Within transition-state theory on ωB97M-V//r²SCAN+rVV10, HfCl4 adsorbed on amorphous SiO2 after drying, with exposed, strained Si and a free OH coverage of 1.4 per nm² (surface cell area 1.45 nm²) (remark: not checked against measurements; one patch of a glass that a learned potential made; the slab has a lower form) is found to have an Arrhenius activation energy of molecular desorption at 250 °C of 1.19 eV, a log10 of the rate constant for non-dissociative desorption in s⁻¹ at 150 °C of 2.9, a log10 of the rate constant for non-dissociative desorption in s⁻¹ at 250 °C of 5.7, a log10 of the rate constant for non-dissociative desorption in s⁻¹ at 350 °C of 7.5 and a log10 of the rate constant for non-dissociative desorption in s⁻¹ at 450 °C of 8.8.